[GGA-PBEsol] Mg2CdZnS4 in I-42m, #121, Sb(Cd) center, 1-in-5 replacement: net spin magnetisation per cell = 1 Bohr magnetons, largest local spin magnetic moment μ_spin = 0.276 Bohr magnetons
[optB88-vdW] Hf6InN in R-3, #148, (11-20) surface, film thickness 8.4 Å: E_vac − EF = 3.78 eV
[r²SCAN] Mg3La3AuIn2 in P31m: lattice constant a = 7.773 angstrom, unit-cell edge length c = 4.757 angstrom
[GGA-PBEsol] Rb2AgCoCl6 in Fm-3m, #225, Sn(Co) center, 1-in-4 replacement (remark: doubtful: the moment doesn't fit the electron count, so bands are partly filled on this k-mesh): theoretical energy separation between the highest filled and lowest empty states = 0.000 eV
[GGA-PBEsol] scandium nickel borocarbide (ScNi2B2C) in I4/mmm, #139, (100) surface, film thickness 5.0 Å: density of states N(E) averaged over approximately EF ± 0.2 eV = 0.631 states/eV per atom
[HISS] Hf8Sn in I4/mmm, (110) surface, 13.4 Å film: E_vac − EF = 4.00 eV
[GGA-PBEsol] Ir3Co4 in P-1, #2, (010) surface, film thickness 10.4 Å: total magnetic moment per atom = 0.82 μB per atom
[PET-OMat-S (machine-learned potential)] Pt5NiGeSi2 in I-4m2: lowest Γ-point phonon frequency excluding acoustic modes (imaginary reported as negative) = 55.81 cm⁻¹
[PBEsol+SOC] Pd3Cu in P6_3/mmc, #194: density of states N(E) averaged over approximately EF ± 0.2 eV = 1.143 states/eV per atom
[r²SCAN] MgCdZnSe3 in Imm2, #44, (010) surface, film thickness 6.2 Å: valence band maximum below the vacuum level = 5.89 eV
[r²SCAN+D3(BJ)] Bi4SeS3Cl4 in Pm: electron effective mass m* = 0.63 mₑ
[HSE] CaYSe2 in R-3m, #166, P(Se) center, 1-in-14 replacement: density of states N(E) averaged over approximately EF ± 0.4 eV = 0.301 states/eV per atom
[r²SCAN+rVV10] Ti5CN4 in I4/mmm, #139, (110) surface, film thickness 4.2 Å: E_vac − EF = 2.74 eV
[SevenNet-0 (machine-learned potential)] K2FeNiCl6 in C2, #5: bulk modulus K = 9 GPa
[GGA-PBEsol] Ni4Co8PdPt3 in P3m1, #156: elastic stiffness coefficient c13 = 141.8 GPa, elastic stiffness coefficient c33 = 413.7 GPa, elastic stiffness coefficient c44 = 81.29 GPa, largest local spin magnetic moment μ_spin = 1.797 Bohr magnetons, energy of mixing ΔE_mix (reference states: NiCo2Pd and NiCo2Pt, both in space group P3m1) = -2.226 meV per atom, polycrystalline Poisson's ratio ν (Hill average) = 0.305
[GGA-PBEsol] Pb2CdSn2S5 in R-3m, #166, (11-20) surface, film thickness 8.1 Å: valence band maximum below the vacuum level = 4.54 eV
[GGA-PBEsol] PdAuNiSn2 in P3m1, #156: lowest Γ-point phonon frequency excluding acoustic modes (imaginary reported as negative) = 60.91 cm⁻¹
[r²SCAN+rVV10] CaFeCoC2 in I-4m2, #119, (100) surface, film thickness 6.8 Å (remark: doubtful: it includes the strain energy of another functional's geometry): E_surf = 2.37 J m⁻²
[DFT-LDA] BaAg2BSe4 in I-42m, #121, (100) surface, film thickness 6.8 Å: density of states N(E) averaged over approximately EF ± 0.2 eV = 0.506 states/eV per atom
[HSE] KZnP in P6_3/mmc, #194: theoretical E_gap = 1.62 eV
[r²SCAN] La3Pd4 in P2_1/m, #11, neutral V(Pd) center (next to 6 La and 3 Pd), periodic cell with 28 atoms: density of states N(E) averaged over approximately EF ± 0.4 eV = 0.609 states/eV per atom
[HSE] Ba2Pt4AsP in F222: theoretical E_gap = 0.00 eV
[DFT-LDA] CaScTaIr2 in I-4m2, #119, (100) surface, film thickness 8.7 Å: E_vac − EF = 3.73 eV
[PET-OMAD-S (machine-learned potential)] La3Ir2PtSn3 in P-62m, #189: mean atomic volume = 22.7 Å³/atom
[GGA-PBEsol] Sc3Rh2PdGa3 in P31m, #157, neutral V(Ga) center, periodic cell with 27 atoms: density of states N(E) averaged over approximately EF ± 0.4 eV = 0.636 states/eV per atom
[GGA-PBEsol] Yb2SnGe2 in P4/mbm, #127, neutral Ge(Sn) center, 30-site supercell, all Δμ = 0 relative to the elemental phases: formation energy E_f = 0.27 eV
[r²SCAN] Ba3Zr2TaO9 in P-3m1, N substituting for O (next to 2 Zr), 1 in 18: lattice constant a = 5.902 angstrom, unit-cell edge length c = 7.233 angstrom, average of the 2 shortest interatomic distances from the doping site = 2.027 angstrom, volumetric strain based on volume per atom = 0.578 %
[B3PW91] Zr3GeO8 in I-42m: theoretical largest eigenvalue gap in the neighborhood of the Fermi level = 6.064 eV, theoretical energy separation between the highest filled and lowest empty states = 6.064 eV
[MS-B86bl] Mg3PtPd2 in P4/mmm, #123: density of states N(E) averaged over approximately EF ± 0.2 eV = 0.234 states/eV per atom
[r²SCAN] NbAu2 in P6/mmm, #191, Ag(Nb) center, 1-in-9 replacement: density of states N(E) averaged over approximately EF ± 0.4 eV = 0.393 states/eV per atom
[DFT-LDA] Fe3PtNi2 in P4/mmm, #123, (110) surface, film thickness 5.5 Å (remark: doubtful): spin polarisation near the Fermi level = -60.06 %
[r²SCAN] TiAlN in I-4m2, #119, Cr(Ti) center, 1-in-10 replacement: unit-cell edge length c = 8.075 angstrom, average of the 3 shortest interatomic distances from the doping site = 2.011 angstrom, volumetric strain based on volume per atom = -0.644 %